Calculated properties

Formula & Space group & Case & Theory & Remark & Result \\
\hline
the reaction CHCCHCC* → CCCHCC* + H* on Al/Co-terminated CoAl(110) & - & - & harmonic transition-state theory on rev-vdW-DF2 & this method missed its lab check on barriers & log10 k$_{f}$(200 °C) in s⁻¹ 3.6; log10 k$_{f}$(300 °C) in s⁻¹ 5.3; log10 k$_{f}$(400 °C) in s⁻¹ 6.6; log10 of the site-normalized backward rate constant in s⁻¹ at unit coverages, 300 °C 5.7 \\
amorphous form of InGaZnO$_{4}$ & - & O atom (bonded to 2 In and 1 Ga; to 3 In and 1 Ga without the defect; 1.58 Å from the defect) at interstitial H (charge -1; as a hydroxyl; nearest metals Ga at 2.3 Å, Ga at 2.5 Å, Zn at 2.8 Å, In at 2.9 Å and In at 3.0 Å) & HSE06 on r²SCAN geometries & such values missed their lab check; a learned potential made the glass; it may ionize in a larger cell; metals trap two of the electrons, and in HSE06 such forms are almost never as stable as charge +1; includes a lasting rearrangement of the glass; the sign means little, as η is near 1 & ¹⁷O quadrupole coupling C_Q (eQV_zz/h) 3.51 MHz \\
the reaction cyclo[C(CH2CH3)CHCH(O)CHCH]* + O* → cyclo[C(CHCH3)CHCH(O)CHCH]* + OH* on Ru(10-11) & - & - & RPBE//rev-vdW-DF2 & - & activation energy relative to the separately adsorbed reactants 1.42 eV \\
polar orthorhombic (Pca21) HfO2 with Gd on 6.25% of the cation sites and Nb on 6.25% of the cation sites & - & stress-free, one quasi-random Hf28Gd2Nb2O64 cell & r²SCAN+rVV10 & - & effective coordination number of gadolinium 6.8; average bond length of Gd 2.285 angstrom; effective coordination number of hafnium 6.7; average bond length of Hf 2.132 angstrom; effective coordination number of niobium 6.5; average bond length of Nb 2.044 angstrom \\
α-cristobalite SiO2(101) with 4.9 single silanols per nm² & - & etch step (*O)2SiF2 + CF4(g) → (*O)SiF3 + *OCF3 (CF4 breaking the Si-O back bond; once the site has reacted with 1 HF), 1.63 nm² cell & transition-state theory on RPBE//r²SCAN+rVV10 & r2SCAN+rVV10 missed its lab check on barriers & log10(r/s⁻¹) for barrier crossing per vacant site from the gas at 1 Torr and 25 °C -62.5; log10(r/s⁻¹) for barrier crossing per vacant site from the gas at 1 Torr and 250 °C -35.1; log10(r/s⁻¹) for barrier crossing per vacant site from the gas at 1 Torr and 600 °C -20.3 \\
AlN in the flat-layer P6_3/mmc-type hexagonal structure (planarity imposed), 8.33% of cation sites occupied by Yb & - & zero stress, one Al$_{44}$Yb$_{4}$N$_{48}$ special quasirandom structure (SQS) & r²SCAN+rVV10 & not checked against measurements & cell parameter a 3.343 angstrom; c-axis lattice parameter 4.221 angstrom \\
isolated neutral Mn–Os diatomic system & - & state: lowest found, energy reference: free atoms & scalar-relativistic ωB97M-V & not checked against measurements & interaction energy at a separation of 0.7 Å 699.2 eV; interaction energy at a separation of 0.8 Å 390.8 eV; interaction energy at a separation of 0.9 Å 225.1 eV \\
bare Cu(111) & - & reaction C3H7Cl2Si* + H2O → C3H8Cl2Si + OH* at a full inhibitor layer of trichloro(propyl)silane (bound by Si(nPr)Cl3 → SiC3H7Cl2* + Cl*; 2.0 per nm²), 1.48 nm² cell, gas at 10 Pa & transition-state theory on rev-vdW-DF2//r²SCAN+rVV10 & r2SCAN+rVV10 missed its lab check on layers' densities and losses & decadic logarithm of the reverse reaction rate constant, k in s⁻¹, at 250 °C 6.0; E$_{a}$,des of the gaseous product at 250 °C (Arrhenius) 0.57 eV; log10(k$_{des}$/s⁻¹) of the gaseous product at 250 °C 11.4; log10 of the reactive sticking coefficient at 250 °C -11.9 \\
ZnTe & F-43m & intrinsic stacking fault on (111), under 3% compressive strain along the plane's normal, counting the work against that constant stress & DFT (r2SCAN) & not checked against measurements & planar fault energy 34.4 mJ/m² \\
gaseous Pb(OtBu)4 & - & - & PBE0-D3(BJ) & - & permanent dipole moment 0.03 D; energy of the highest occupied molecular orbital -7.41 eV; calculated HOMO/LUMO gap, ΔE$_{H}$-L 4.85 eV; zero-point vibrational energy (ZPVE) 1315.2 kJ/mol; absolute entropy at 298 K (standard state) 770 J/(mol K); wavenumber of the strongest IR-active mode in the harmonic approximation 1208 cm^-1 \\
Σ11 (113)[1-10] symmetric tilt grain boundary in CsCl-type RhAl & - & - & r²SCAN + Landauer transport & this method missed its lab check on pure metals' clean boundaries; may not be converged & resistance-area product 2.25 fΩ m²; R̄ 49.7 %; Landauer conductance per unit area 0.2212 ×10¹⁵ S/m² \\
Si(111):H with one H per top Si & - & etch step (*Si)SiCl3 + Cl2(g) → *SiCl + SiCl4(g) (Cl2 breaking the last Si-Si back bond), 1.15 nm² surface cell & r²SCAN+rVV10 & - & new Si–Cl bond length in the product 2.09 angstrom \\